Calculated properties

| compound | space group | system | functional | remark | result | measured |
|---|---|---|---|---|---|---|
| ordered Zr$_{0.75}$Ti$_{0.25}$O$_{2}$ | I-42m | (0 0 1) surface | the study of adsorption in HSE06+D4 (starting from r2SCAN's structures) | on one of two sides that nearly tie | adsorption energy of F by HSE06+D4 1.41 eV | - |
| Ni9ZnGa8 | P-31m | - | r2SCAN | - | volume 11.9 Å³ per atom | - |
| Cu3Ga4Al7O18 | C2/m | - | r2SCAN, without spin-orbit coupling, over all directions | - | mean electron effective mass 0.44 electron masses | - |
| MgAlGeN3 | P21 | - | HSEsol | - | net magnetic moment 0.00 μB per atom | - |
| MnCoSi$_{2}$ | P2$_{1}$ | (1 0 -1) surface | r2SCAN | - | surface energy 1.87 J/m² | - |
| TaIr$_{7}$ | Fm-3m | (3 3 1) surface | r2SCAN | - | surface energy 2.99 J/m² | - |
| iron(III) oxide | C2/m | - | r2SCAN+U | - | density 4.85 g/cm³; energy above competing phases 46 meV/atom | Fe2O3 (hematite, R-3c): density = 5200 kg/m³ (293 K) |
| ThFe$_{2}$P$_{2}$ | Pnma | - | HSE06 | - | calculated least direct gap 0.96 eV; calculated band gap with spin-orbit coupling 0.87 eV | - |
| Sc$_{2}$Zr$_{3}$C$_{2}$O$_{4}$ | P-3m1 | - | r2SCAN | - | formation energy -2.61 eV per atom | - |
| Li$_{4}$Zr$_{4}$O$_{3}$ | R-3m | - | r2SCAN | - | net magnetic moment 0.00 μB per atom | - |
| BaAl$_{4}$ | Imma | - | r2SCAN, from the Fermi surface | - | mean plasma frequency 4.08 eV | - |
| Sr6ThO8 | Fm-3m | - | r2SCAN | - | bulk modulus 82 GPa | - |